First-principles data

MgAg2SnS4 (P-42m) | DFT-PBEsol | ΔE$_f$ -0.5 eV/atom
ZrTi$_2$SSe$_5$ (Cm) | BEEF-vdW | ΔE$_f$ -1.2 eV/atom
YZn2Ga2 (I4/mmm) | hybrid DFT (HSE06) | ΔE$_f$ -0.5 eV/atom
Ti$_3$Rh$_5$ (P4/mmm) | hybrid DFT (HSE06) | ΔE$_f$ -0.8 eV/atom
Fe8Co2AlSn (I4/mmm) | hybrid DFT (HSE06) | ΔE$_f$ -0.1 eV/atom
In$_5$GaAs$_3$Sb$_3$ (P3m1) | DFT (r2SCAN) | ΔE$_f$ -0.3 eV/atom
Ba$_2$Sr$_2$Ca$_4$Si$_3$Ge (I4mm) | DFT-PBEsol | ΔE$_f$ -0.5 eV/atom
BeHg$_3$S$_4$ (P$\bar{4}$3m) | PET-MAD-S 1.6 (machine-learned potential) | ΔE$_f$ -0.5 eV/atom
CaMgZn$_2$Cd (I$\bar{4}$m2) | PET-MAD-S 1.6 (machine-learned potential) | ΔE$_f$ -0.3 eV/atom
TiAgZnCd (P4mm) | PET-OMAD-S (machine-learned potential) | ΔE$_f$ -0.1 eV/atom
TaMoIr2 (Cmmm) | DFT (LDA) | ΔE$_f$ -0.5 eV/atom
Rb$_2$Ag$_2$HfS$_4$ (C222) | TPSS (remark: doubtful: it includes the strain energy of another functional's geometry) | ΔE$_f$ -1.0 eV/atom
MgNb2Ru3 (P4/mmm) | PET-OMat-S (machine-learned potential) | ΔE$_f$ -0.3 eV/atom
Pd5AuCu2 (I4/mmm) | DFT-PBEsol | ΔE$_f$ -0.1 eV/atom
Mg$_2$GeSi (Amm2) | DFT (LDA) | ΔE$_f$ -0.1 eV/atom
Ca2AlAsO6 (Fm-3m) | DFT (LDA) | ΔE$_f$ -2.8 eV/atom
BeZnTe$_2$ (I$\bar{4}$2d) | SCAN (remark: doubtful: it includes the strain energy of another functional's geometry) | ΔE$_f$ -0.5 eV/atom
RbKS (P4$_2$/mmc) | DFT (r2SCAN) | ΔE$_f$ -1.2 eV/atom
Rb$_4$TlBr$_5$ (I4) | DFT (LDA) (remark: doubtful: it includes the strain energy of another functional's geometry) | ΔE$_f$ -1.8 eV/atom
Pd$_5$PtAg$_2$ (P2/m) | PET-OMat-S (machine-learned potential) | ΔE$_f$ 0.0 eV/atom
Ta$_2$SbAsO$_{10}$ (P$\bar{4}$) | rMS-RPBEl | ΔE$_f$ -1.8 eV/atom
In2Al3P5 (R3m) | DFT-PBEsol | ΔE$_f$ -0.4 eV/atom
B3P2Sb (P3m1) | PET-OMAD-S (machine-learned potential) | ΔE$_f$ 0.0 eV/atom
SrAu4P2 (R-3m) | DFT (r2SCAN) | ΔE$_f$ -0.3 eV/atom